Simulation summary

[DFT-r2SCAN] Ga4Al3N5As2 (Cm): density = 5.052 g/cm³, mean distance to the nearest neighbour = 1.986 Å, lattice constant a = 25.15 Å, lattice constant b = 3.348 Å, lattice constant c = 4.600 Å, β of the conventional cell = 100.3 °
[DFT-r2SCAN] Cd2HgSTe2 (Cm): density = 6.212 g/cm³, mean distance to the nearest neighbour = 2.653 Å, lattice constant a = 14.87 Å, lattice constant b = 4.490 Å, lattice constant c = 6.301 Å, β of the conventional cell = 115.1 °
[DFT-r2SCAN] CrTiAs2 (P-3m1): density = 6.067 g/cm³, mean distance to the nearest neighbour = 2.558 Å, lattice constant a = 3.627 Å, lattice constant c = 5.998 Å, mean distance from the Ti site to its 8 nearest neighbours = 2.708 Å
[DFT-PBEsol] HfTe (Pnma): density = 11.01 g/cm³, mean distance to the nearest neighbour = 2.855 Å, lattice constant a = 7.398 Å, lattice constant b = 3.659 Å, lattice constant c = 6.822 Å, mean distance from the Hf site to its 8 nearest neighbours = 2.974 Å
[DFT-HSE06] Cs2PbMnBr6 (P-3m1): density = 4.222 g/cm³, mean distance to the nearest neighbour = 2.969 Å, lattice constant a = 7.915 Å, lattice constant c = 7.304 Å, mean distance from the Pb site to its 6 nearest neighbours = 3.014 Å
[DFT-r2SCAN] zinc-blende indium(III) nitride, biaxially strained by -0.8% in the (001) plane: density = 6.865 g/cm³, mean distance to the nearest neighbour = 2.163 Å, shortest distance from N to its first shell of neighbours = 2.163 Å, longest distance from N to its first shell of neighbours = 2.163 Å, strain normal to the (001) plane = 1.070 %; vs lab value: unstrained InN (cubic, F-43m): density 6.97 g/cm³ (X-ray)
[r2SCAN+rVV10] Ge2SO3 (Cm): density = 4.615 g/cm³, mean distance to the nearest neighbour = 1.974 Å, lattice constant a = 21.54 Å, lattice constant b = 3.030 Å, lattice constant c = 5.109 Å, β of the conventional cell = 103.4 °
[DFT-r2SCAN] Ba2Mg2Al5Ga (C222): density = 3.507 g/cm³, mean distance to the nearest neighbour = 2.899 Å, lattice constant a = 6.537 Å, lattice constant b = 11.70 Å, lattice constant c = 6.536 Å, mean distance from Ga to its 4 nearest neighbours = 2.792 Å
[DFT-r2SCAN] ScV2N (Cmmm): density = 5.090 g/cm³, mean distance to the nearest neighbour = 2.045 Å, lattice constant a = 4.489 Å, lattice constant b = 8.026 Å, lattice constant c = 2.913 Å, mean distance from the V site to its 2 nearest neighbours = 1.978 Å
[DFT-r2SCAN] Ga3NO3 (R-3m): density = 6.282 g/cm³, mean distance to the nearest neighbour = 1.917 Å, lattice constant a = 5.841 Å, lattice constant c = 14.55 Å, mean distance from the Ga site to its first shell of neighbours = 1.992 Å
[DFT-r2SCAN] Cu3SbSe4 (P-43m): density = 5.759 g/cm³, mean distance to the nearest neighbour = 2.427 Å, lattice constant a = 5.658 Å, mean distance from the Sb site to its 4 nearest neighbours = 2.617 Å; vs lab value: Cu3SbSe4 (I-42m): density 6 g/cm³ (298 K, pycnometric)
[DFT-r2SCAN] NbNi (P4/mmm): density = 8.978 g/cm³, mean distance to the nearest neighbour = 2.701 Å, lattice constant a = 2.718 Å, lattice constant c = 3.795 Å, mean distance from the Ni site to its 12 nearest neighbours = 2.707 Å
[DFT-r2SCAN] BSi2Sb (I-42d): density = 4.230 g/cm³, mean distance to the nearest neighbour = 2.189 Å, lattice constant a = 5.344 Å, lattice constant c = 10.38 Å, mean distance from the Sb site to its 4 nearest neighbours = 2.593 Å
[DFT-HSE06] BeGeAs2 (I-42d): density = 4.874 g/cm³, mean distance to the nearest neighbour = 2.298 Å, lattice constant a = 5.395 Å, lattice constant c = 10.84 Å, mean distance from Be to its 4 nearest neighbours = 2.253 Å
[DFT-r2SCAN] WRuAl (I4mm): density = 12.13 g/cm³, mean distance to the nearest neighbour = 2.600 Å, lattice constant a = 2.942 Å, lattice constant c = 9.866 Å, mean distance from the W site to its 14 nearest neighbours = 2.839 Å
[DFT-r2SCAN] L12 ZrPt3 (Pm-3m), biaxially strained by +1.5% in the (001) plane: density = 17.02 g/cm³, mean distance to the nearest neighbour = 2.844 Å, shortest distance from Pt to its first shell of neighbours = 2.844 Å, longest distance from Pt to its first shell of neighbours = 2.887 Å, strain normal to the (001) plane = -1.512 %